Computed values

DFT (LDA) run on InGaAl2N4 (P3m1) (remark: without LO-TO splitting) finished: ω_max(Γ) = 801 cm-1
revPBE run on LaScSi2O7 (C2) finished: electron band mass = 2.47 m_0